Task: estimate the r2SCAN+rVV10 with HSE06 band edges result for trigonal MgBr2(0001) on top of antifluorite Na2Te(111).
Answer: valence band lineup (film measured from the substrate) -3.56 eV and conduction band lineup (film measured from the substrate) -0.819 eV

Q: What does r²SCAN give for Y4HfN5 (I4/m, no. 87)?
A: The heat of formation is -1.97 eV/atom.

Q: What does r2SCAN+rVV10 with HSE06 band edges give for a hexagonal LaGa2(0001)/orthorhombic BaCu2Se2(101) Schottky contact (remark: this method failed a lab check: a barrier's change between two metals on one substrate)?
A: The Schottky barrier Φn is 0.528 eV and the Schottky barrier Φp is 1.16 eV.

Q: What does an optimally tuned hybrid (PBE-based) give for NH4NaLi2Lu3Be2F17 (P31c)?
A: The optimally tuned αSR is 47.5 % and the spread of the WF selected for tuning is 0.63 Å².

Task: estimate the r2SCAN+rVV10 with HSE06 band edges result for C2/m As2Te3(001) on Pmn21 Cu3AsS4(010).
Answer: valence band lineup (film measured from the substrate) 0.514 eV and conduction band lineup (film measured from the substrate) 0.209 eV

Q: What does r2SCAN+rVV10 give for P63/mmc Tm(0001) on 4H SiC(0001)B, fit 2?
A: The shortest film–substrate distance is 2.35 Å and the dipole potential step across the interface is -0.821 eV.

Q: What does r2SCAN+rVV10 give for F-43m CdSe(110) on Imma MgB7(011)?
A: The work per unit area to separate the interface into two free surfaces is 1.39 J/m^2, the shortest film–substrate distance is 2.13 Å and the dipole potential step across the interface is -0.929 eV.

Task: estimate the r2SCAN+rVV10 with HSE06 band edges result for I4/mmm WSi2(101) on F-43m AlSb(110) (remark: this method failed a lab check: a barrier's change between two metals on one substrate).
Answer: Schottky barrier Φn 0.635 eV and Schottky barrier Φp 0.919 eV